α-cristobalite SiO₂(101) with a single-silanol density of 4.9 nm⁻², reaction O-AlMeCl* + NH2 → O-AlCl(CH2)* + NH3 (hydrogen abstraction by a radical; following O-H* + AlMe2Cl → O-AlMeCl* + CH4; the grafted Al is bonded to one O and one OH of the surface), 1.63 nm² supercell | rev-vdW-DF2//r2SCAN+rVV10 (remark: not checked against measurements; no other adsorption site was searched) | adsorption energy E_ads of the reactant (negative = exothermic): -0.10 eV
otherwise H-covered Ge(001)-2×1, reaction SnCl2(g) → SnCl2* (addition to dangling bonds; the Sn atom bridges the two sites) at the two atoms of one dimer (bare Ge and bare Ge), 2.56 nm² cell | HSE06-D3(BJ)//r2SCAN+rVV10 with a ωB97M-V cluster correction (remark: not checked against measurements; one of the step's bonds has already formed) | E_ads before reaction (negative = bound): -1.94 eV
Si(100)-(2×1), with one H on each dimer atom, etch step (*Si)2(*SiH)SiI + I(g) → (*Si)2SiI2 + *SiH• (I• breaking the Si-Si dimer bond), 1.18 nm² cell | HSE06-D3(BJ)//r2SCAN+rVV10 (remark: not checked against measurements; without the halogen atom's spin-orbit coupling) | E_ads before reaction (negative = bound): -0.61 eV